DFT results

Q: What does DFT (r2SCAN) give for Zn₂SnSiAs₄ (#82)?
A: The gap slope with pressure is 88.2 meV/GPa, the calculated gap slope with log volume is -6.08 eV, the calculated least direct gap slope with log volume is -6.08 eV and the hydrostatic bulk modulus is 68.9 GPa.